Computed values

Calculations on BiBr in #12 with r2SCAN+rVV10 yield an electron DOS mass of 0.52 m_0, a m*e along the lightest axis of 0.13 m_0, a maximum directional electron effective mass of 2.90 m_0, a vertical energy gap from the conduction band edge to the next band up of 0.59 eV, a DOS effective mass md* for holes of 0.62 m_0 and a mh* along the lightest direction of 0.33 m_0.
Calculations on Li3Pd4Pb in #139 with phonons alone in r2SCAN, at 300 K yield an electron mean free path λ at 300 K (r2SCAN) of 19.1 nm.
Calculations on CsAgCl2 in P4/nmm with DD-r2SCANH with spin-orbit coupling yield a DD-r²SCANH direct–fundamental gap difference Eg,dir − Eg of 0.37 eV.
With DFT (r2SCAN), we obtain for Rb4OF2 in #139 a volume per atom of 22.9 Å³ per atom.
With DFT (r2SCAN), we obtain for Sb2O2BrCl in #6 a calculated Kane energy parameter of the lowest vertical band-to-band transition of 3.36 eV.
With hybrid DFT (HSE06), we obtain for Rb2PtCl4 in #123 a calculated Eg (direct) of 3.50 eV.
With DFT (r2SCAN), we obtain for K3NaW2O8 in #164 a calculated band gap of 5.55 eV.
Calculations on K2AlBiH2 in Imm2 with DFT (r2SCAN) yield an E_form of -0.40 eV per atom.
With r2SCAN+rVV10, we obtain for Li2(OH)F in #107 an effective mass of electrons of 0.78 m_0.
Calculations on NbO2F in #187 with r2SCAN+rVV10 yield a volumetric mass density of 3.68 g/cc and a cohesive energy of 6.39 eV per atom. In the lab, NbO2F (cubic, Pm-3m) shows a density of 4 g/cm³ (298 K).
With r2SCAN+rVV10, we obtain for Cs3H(SH)2 in C2/m a volumetric mass density of 3.65 g/cc, an energy relative to competing phases of 67 meV atom⁻¹ and a cohesive energy of 2.72 eV per atom.
With r2SCAN, of the electrons alone, at long wavelengths, we obtain for Cd4Te6O13Cl6 in #2 an optical anisotropy Δn of 0.242 and a n of 2.056.
With DFT (r2SCAN), we obtain for KNi2Ge2 in #139 an E_form of -0.17 eV per atom.
With DFT (r2SCAN), we obtain for RhIrSn in #62 an E_form of -0.16 eV per atom.
Calculations on LiI3 in #84 with r2SCAN with spin-orbit coupling yield a valence-band-edge spin splitting calculated with r²SCAN of 0.000 meV, a Rashba parameter at the VBM (r2SCAN) of 0.00 eV Å, a spin splitting at the bottom of the conduction band with the r2SCAN meta-GGA of 0.000 meV, a CBM Rashba splitting parameter calculated with r²SCAN of 0.00 eV Å and a valley splitting Δv of the valence band edge at the r²SCAN level of 0.000 meV.
Calculations on Sr2HgWO6 in #225 with a calculation of effective masses (r2SCAN on HSE06's structure, without spin-orbit coupling) yield a ⟨mh*⟩ (r²SCAN) of 0.60 m_0, an electron DOS mass of 7.68 m_0, a m*e along the lightest axis of 2.93 m_0, a maximum directional electron effective mass of 2.93 m_0, a vertical energy gap from the conduction band edge to the next band up of 0.04 eV and a DOS effective mass md* for holes of 7.15 m_0.